1. gaseous SiF3(NCO), name: trifluoro(isocyanato)silane: ωB97X-D3(BJ) Si(center)–F(ligand) distance 1.571 Å, Si–N interatomic distance 1.673 Å, smallest ∠(F–Si–F) 108 degrees, widest F–Si–F angle 109 degrees, smallest angle subtended at silicon by its fluorine and nitrogen neighbours 109 degrees, maximum F-Si-N angle 111 degrees
2. the transition state of the gas-phase ligand exchange IrF6 + SiH3N(CH3)2 → Ir(N(CH3)2)F5 + SiH3F, doublet path: ωB97X-D3(BJ) r_Si–F (forming bond) 1.80 Å, Mayer bond order between the bond-forming Si and F atoms 0.60
3. gaseous SiH2F2: PBE0-D3(BJ) d(Si-F) 1.59 Å, d(Si-H) 1.47 Å
4. prereaction complex for the ligand exchange ZrF₄(g) + SiH₃N(CH₃)₂(g) → Zr(N(CH₃)₂)F₃(g) + SiH₃F(g), singlet state: ωB97X-D3(BJ) Si–F separation for the bond created by the reaction 2.97 Å, Si–F Mayer BO (bond made in the reaction) 0.02
5. fourth transition state in the aqueous cleavage of the Si-F bond of SiF3-F by HO2⁻ (keeping its O-O bond), 3 further explicit waters, etchant at 1 mol/L, associative path; at this point: Si-F breaks and 3 H transfers: B3LYP-D4/C-PCM Si–F(leaving group) distance 2.234 Å, magnitude of the imaginary wavenumber 160 cm⁻¹
6. the transition state of the gas-phase silylation MoF5 + Si2H6 → Mo(SiH3)F4 + SiH3F, doublet path: ωB97X-D3(BJ) r_Si–F (forming bond) 1.64 Å, Mayer bond order between the bond-forming Si and F atoms 0.91
7. gaseous SiF2I, name: difluoroiodosilyl radical: ωB97X-D3(BJ) Si(center)–F(ligand) distance 1.593 Å, Si–I interatomic distance 2.418 Å, angle F-Si-F 106 degrees, ∠F–Si–I 109 degrees
8. MoF₆ + Si(NH₂)₄ → Mo(NH₂)F₅ + SiF(NH₂)₃ transition state (gas phase), singlet path; second reactant: a molecular model of an amino group; surface modeled: silicon nitride: ωB97X-D3(BJ) r_Si–F (forming bond) 1.99 Å, Mayer bond order between the bond-forming Si and F atoms 0.37
9. gas-phase reaction SiF₄ + HCOOH → SiF₃OCHO + HF: ωB97X-D3(BJ) R_Si–F (reacting bond in reactant 1) 1.57 Å, MBO(Si–F) for the reacting bond in the first reactant 1.20, Hirshfeld atomic charge on silicon in reactant 1 0.69 e, length of the hydrogen–oxygen bond that reacts in the second reactant 0.97 Å, Mayer's bond order for the reacting hydrogen-oxygen bond in the second-listed reactant 0.95
10. gaseous SiF3, name: silicon trifluoride: ωB97X-D3(BJ) Si(center)–F(ligand) distance 1.588 Å, angle F-Si-F 108 degrees
11. MoF₆ + SiH(NH₂)₃ → MoHF₅ + SiF(NH₂)₃ transition state (gas phase), singlet path; second reactant: a molecular model of a hydride on nitride; surface modeled: silicon nitride: ωB97X-D3(BJ) r_Si–F (forming bond) 2.25 Å, Mayer bond order between the bond-forming Si and F atoms 0.21
12. WF₆ + SiH(NH₂)₃ → WHF₅ + SiF(NH₂)₃ transition state (gas phase), singlet path; second reactant: a molecular model of a hydride on nitride; surface modeled: silicon nitride: ωB97X-D3(BJ) r_Si–F (forming bond) 2.10 Å, Mayer bond order between the bond-forming Si and F atoms 0.30
13. TS of the ligand exchange TaF₅(g) + SiH₂Cl₂(g) → TaClF₄(g) + SiH₂ClF(g), along the singlet reaction coordinate: ωB97X-D3(BJ) r_Si–F (forming bond) 1.83 Å, Mayer bond order between the bond-forming Si and F atoms 0.57
14. second intermediate in the aqueous cleavage of the Si-F bond of Si(OSiH3)2(OH)-F (a cluster model of fluorinated SiO2) by water, 3 further explicit waters, in pure water, associative path; at this point: adduct: B3LYP-D4/C-PCM Si–F(leaving group) distance 1.746 Å
15. first transition state in the aqueous cleavage of the Si-F bond of Si(SiH3)3-F (a cluster model of silicon after a halogen's etch) by OH⁻, 6 further explicit waters, etchant at 1 mol/L, associative path; at this point: Si-O forms and H transfer: B3LYP-D4/C-PCM Si–F(leaving group) distance 1.735 Å, magnitude of the imaginary wavenumber 500 cm⁻¹, length of the partially formed Si-O bond 2.198 Å, attack angle relative to the bond to the leaving group 179 degrees
16. gas-phase transition state leading from HF and cyclic OSiH₂OSiH₂ to HOSiH₂OSiH₂F, singlet path; second reactant: a molecular model of a siloxane ring of two Si; surface modeled: silica: ωB97X-D3(BJ) r_Si–F (forming bond) 1.92 Å, Mayer bond order between the bond-forming Si and F atoms 0.57